Calculated properties

Compound	Space group	System	Functional	Remark	Result
a-InZnO (In:Zn = 1:1)	-	Zn atom (bonded to 3 O; to 4 O without the defect; 1.70 Å from the defect) at an O vacancy holding one H (charge -1; as H on metal; the missing O was bonded to 1 In and 2 Zn; nearest metals Zn at 1.7 Å, In at 1.9 Å, Zn at 2.0 Å, Zn at 3.1 Å and Zn at 3.4 Å)	HSE06 on r2SCAN geometries	such values missed their lab check; a learned potential made the glass; it may ionize in a larger cell; metals trap two of the electrons, and in HSE06 such forms are almost never as stable as charge +1	electric quadrupole interaction constant C_Q(⁶⁷Zn) 20.7 MHz
outward diffusion of F at the Mo(111) surface	-	1.9 F atoms/nm², from its most stable site 2.15 to 4.3 Å deep to that up to 2.15 Å deep	BEEF-vdW on rescaled rev-vdW-DF2 geometries	not checked against measurements	ZPE-uncorrected overall barrier 0.33 eV
gaseous Mn(OAc)	-	name: (acetato)manganese	G0W0@ωB97X-D3(BJ)//ωB97X-D3(BJ)	not checked against measurements	electron binding energy of occupied level 1, numbered downward from the highest with degenerate levels taken together 7.4 eV; electron binding energy of occupied level 2, numbered downward from the highest with degenerate levels taken together 10.4 eV; electron binding energy of occupied level 3, numbered downward from the highest with degenerate levels taken together 11.1 eV; electron binding energy of occupied level 4, numbered downward from the highest with degenerate levels taken together 11.8 eV; electron binding energy of occupied level 5, numbered downward from the highest with degenerate levels taken together 11.9 eV; electron binding energy of occupied level 6, numbered downward from the highest with degenerate levels taken together 13.0 eV
initial complex of WH3(O)F with BH3 on the gas-phase ligand-exchange pathway to WH4(O) + BH2F	-	total electron spin 0	ωB97X-V	-	r_B–F (bond formed during the reaction) 3.19 Å; MBO of the B–F bond that forms in the reaction 0.00
reaction intermediate of Mo(CO)5 + HBr → MoHBr(CO)5 (oxidative addition, gas phase)	-	2S+1 = 1, both reactant-side and product-side bonds present	ωB97X-D3(BJ) (ωB97X-V for some structures)	-	ΔS with respect to the free reactants at 298 K and 1 bar -116.1 J/(mol K)
amorphous HfO2 at zero adsorbate coverage	-	ligand transfer O* + MoF6 → O-MoF5* + F*, which hands F to a top Hf atom (originally bonded to 5 O), surface unit cell of 1.19 nm²	RPBE//r2SCAN+rVV10	not checked against measurements; one patch of a glass that a learned potential made	adsorption energy before reaction (negative if bound) -1.25 eV; reaction energy referenced to the separated reactants -1.78 eV; reaction energy from the separated reactants to the product, at the best site found -1.81 eV
gas-phase silyl group transfer between Ga(CH3)3 and Si2Cl6 producing Ga(SiCl3)(CH3)2 and SiCl3CH3	-	-	ωB97M-V//ωB97X-D3(BJ)	-	transmission coefficient κ (Eckart tunneling, highest TS, 100 °C) 1; transmission coefficient κ (Eckart tunneling, highest TS, 200 °C) 1; transmission coefficient κ (Eckart tunneling, highest TS, 300 °C) 1; transmission coefficient κ (Eckart tunneling, highest TS, 400 °C) 1
diamond(100)-(2×1), with one H on each dimer atom, after adsorbing 1.0 HCl per nm²	-	reaction HCl(g) → HCl(surface, split or whole), 1.01 nm² cell	rev-vdW-DF2//r2SCAN+rVV10	r2SCAN+rVV10 missed its lab check on metals; a rebuilt layer, which a real surface needn't reach	avg. reaction energy, zero to current coverage 1.02 eV
dipalladium silicide	P-62m	Nb-for-Pd substitution, lowest-energy inequivalent site, rich limits bounded by the elemental phases or spontaneous vacancy formation, competing compounds not considered	optB86b-vdW on r2SCAN geometries	not checked against measurements	Nb impurity formation energy in the Pd-rich limit, referenced to bulk Nb 0.91 eV; Nb impurity formation energy in the Si-rich limit, referenced to bulk Nb -0.10 eV
a regular Al-O bond near the interface of Al2O3 on In0.5Ga0.5As(110)	-	1.8 Å into the amorphous Al2O3 from interface 1, the upper (110) face of In0.5Ga0.5As against Al2O3, total charge 0, reaction: Al-O + H2 → Al-H + H-O	DFT (r2SCAN)	one path at one site in one model; may include a change elsewhere in the stack; not checked against measurements	IS energy referenced to the separated reactants, neutral site and gas-phase H2 0.31 eV; transition-state energy relative to the isolated neutral site and gas-phase H2 1.12 eV; final-state energy relative to the isolated neutral site and gas-phase H2 1.07 eV
splitting of adsorbed AlH(CH3)2 into adsorbed Al(CH3)2 and one hydrogen adatom on the Al-terminated (001) face of theta-phase CuAl2 precovered with iodine at an areal density of 6.8 atoms/nm²	-	1.46 nm² surface supercell	rev-vdW-DF2	the surface itself rearranges; the layer rearranges into a higher form than its reference, and a lower one may exist	d_TS(Al-H), breaking bond 2.47 Å; rigid-slab imaginary frequency at the first-order saddle point, given as a positive number 100 cm^-1; q_ads(TS), net Bader charge -0.14 e; ZPE correction to the forward barrier -0.06 eV
the reaction HCOOH* → CHOH* + O* on Ru(10-15) precovered with 8.9 O per nm²	-	1.35 nm² cell	harmonic transition-state theory on optB88-vdW//rev-vdW-DF2	the same calculation in rev-vdW-DF2 missed its lab check on clean surfaces' barriers; the layer rearranges into a higher form than its reference, and a lower one may exist; the barrier may be too high, as the path starts above the reactants' lowest state; the search may have missed a lower arrangement of the layer	log10 of the reverse rate constant in s⁻¹ at 300 °C, per site at unit coverages 6.9
amorphous In2O3	-	O atom (bonded to 4 In; 3.99 Å from the defect) (the higher in coupling of 2 such) at interstitial H (charge -1; as a hydroxyl; nearest metals In at 2.4 Å, In at 2.5 Å, In at 2.7 Å, In at 2.9 Å and In at 2.9 Å)	HSE06 on r2SCAN geometries	such values missed their lab check; a learned potential made the glass; it may ionize in a larger cell; metals trap two of the electrons, and in HSE06 such forms are almost never as stable as charge +1; includes a lasting rearrangement of the glass	electric quadrupole coupling constant C_Q of the O-17 nucleus 3.45 MHz
non-crystalline In–Ga–Zn oxide with [In]:[Ga]:[Zn] = 1:2:1	-	O atom (bonded to 1 In and 2 Ga; 3.16 Å from the defect) at interstitial H (charge +1; as a hydroxyl; nearest metals Ga at 2.4 Å, Ga at 2.8 Å, Ga at 2.8 Å, Zn at 2.8 Å and Ga at 2.9 Å)	LAK on r2SCAN geometries	such values missed their lab check; a learned potential made the glass; includes a lasting rearrangement of the glass	electric quadrupole coupling constant C_Q of the O-17 nucleus 5.48 MHz
Si2H6 on CoSi(100) (Co/Si termination) precovered by N,N′-dimethylacetamidinate at 3.2 per nm²	-	1.56 nm² cell, Me-amd: N,N'-dimethylacetamidinate	RPBE//rev-vdW-DF2	the same calculation in rev-vdW-DF2 missed its lab check on clean surfaces; it may split as it lands; an adsorbed state may be short-lived; the layer has a lower arrangement that the search missed; the clean surface's cell may differ in width	change in adsorption energy relative to the clean surface (positive = weaker binding) 2.35 eV
Ga2SSe (GaSe structure) bilayer, layers ordered Se-Ga-Ga-S then S-Ga-Ga-Se going up, under AbbA BccB → AbbA CaaC sliding	-	stacking notation starts at the bottom, capitals mark anions	DFT-LDA	not checked against measurements	lattice constant set equal to that of the freestanding monolayer 3.620 Å; shift in the vacuum electrostatic potential step, Δ(V_above − V_below) 30.6 mV; half the magnitude of the change in 2D out-of-plane polarization on switching 0.135 pC/m; activation energy for interlayer sliding 15.75 meV per unit cell; interlayer sliding barrier per unit area 1.388 meV/Å²; maximum shear stress along the interlayer sliding path 341 MPa
non-crystalline In–Ga–Zn oxide with [In]:[Ga]:[Zn] = 2:1:2	-	O atom (bonded to 1 In, 1 Ga and 2 Zn; 3.55 Å from the defect) at interstitial H (charge +1; as a hydroxyl; nearest metals Zn at 2.5 Å, Ga at 2.5 Å, Zn at 2.5 Å, In at 2.7 Å and In at 2.7 Å)	HSE06 on r2SCAN geometries	such values missed their lab check; a learned potential made the glass; includes a lasting rearrangement of the glass	electric quadrupole coupling constant C_Q of the O-17 nucleus 2.48 MHz
reaction Si3H8* → SiH3SiHSiH3* + H* on Ni/Si-terminated NiSi(111) precovered with 1.9 (EtCp) per nm²	-	1.54 nm² surface supercell	r2SCAN+rVV10//rev-vdW-DF2	not checked against measurements	Δ_rE for separately adsorbed species -1.33 eV
indium mononitride	P6_3mc	wurtzite phase, under uniaxial tensile stress in the [10-10] direction	RPBE	the same calculation in r2SCAN missed its lab check	theoretical tensile strength, taken at the first true-stress peak 21.3 GPa
polar Pca2₁ ZrO2 containing Lu on 6.25% of cation sites together with compensating O-site vacancies on 1.56% of O sites	-	Zr30Lu2O63 SQS supercell, one configuration, matched to the polar phase's (111) plane at -2% biaxial strain, own lowest-energy orientation	r2SCAN+rVV10	not checked against measurements	energy difference from the polar Pca2_1 film, E − E_film(Pca2_1) -0.7 meV per formula unit
amorphous Ga-Zn oxide (Ga:Zn = 5:1)	-	Ga atom (bonded to 4 O; 2.12 Å from the defect) at an O vacancy (charge +2; the missing O was bonded to 3 Ga; nearest metals Ga at 2.1 Å, Ga at 2.6 Å, Ga at 2.7 Å, Ga at 2.9 Å and Ga at 3.8 Å)	DFT (r2SCAN)	such values missed their lab check; a learned potential made the glass; includes a lasting rearrangement of the glass; the sign means little, as η is near 1	C_Q(⁷¹Ga) 49.7 MHz; EFG asymmetry parameter η 0.95
gas-phase CO⁺ formation via e⁻ + Mn(CF3)(CO)4 → Mn(CF3)(CO)3 + CO⁺ + 2e⁻	-	-	ωB97M-V//ωB97X-D3(BJ)	not checked against measurements	thermodynamic energy threshold E_thr at 0 K 15.53 eV
Ge(100)(2×1) with two F atoms per dimer (one on each Ge)	-	etch step (*Ge)2(*GeF)GeF + MeOH(g) → (*Ge)2(*GeF)Ge(OCH3) + HF(g) (MeOH replacing F), 1.28 nm² supercell	HSE06-D3(BJ)//r2SCAN+rVV10	r2SCAN+rVV10 missed its lab check on barriers	E(TS) − E(adsorbed reactants) 0.46 eV; TS energy relative to isolated reactants -0.19 eV; E_a,rev (from adsorbed products) 0.42 eV; effective activation energy E_a,eff (largest rise from any state to any subsequent state, desorption included) 0.60 eV
a 6-atom Mg cluster on bare GaAs(110)	-	lowest form found, unreacted with the surface	HSE06+D3(BJ)//r2SCAN+rVV10	the same calculation in r2SCAN+rVV10 missed its lab check; a larger cell may hold a lower, longer shape; the flat form isn't level	fragmentation energy into adsorbed clusters of 4 and 2 atoms 0.98 eV